compound & case & method & remark & result \\
\hline
P-31m Ta2N(10-10) on F-43m SiC(110) & - & r²SCAN+rVV10 & - & minimum interfacial distance 1.89 Å; potential step due to the interface dipole -1.10 eV \\
interstitial F at the Ge/Si(111) interface & 1.95×10¹⁴ per cm² & r²SCAN & another sort of site lies lower & energy difference, interstitial in the Si interior minus principal interface site 0.00 eV; energy difference, interfacial interstitial minus principal interface site 0.00 eV; site energy w.r.t. the main interface site (substitutional, 1st Ge atomic layer) -0.19 eV; energy difference, interstitial in the Ge interior minus principal interface site 0.03 eV \\
Pb (001)/LaAlO₃ (10−14) (rhombohedral perovskite structure) interface & - & r²SCAN+rVV10 & - & metal–substrate distance 2.41 Å \\
CaO₂H₂ (0001)/NaF (100) & - & r²SCAN+rVV10 with HSE06 band edges & - & Ev(film) - Ev(substrate) 1.80 eV; Ec(film) - Ec(substrate) -0.90 eV \\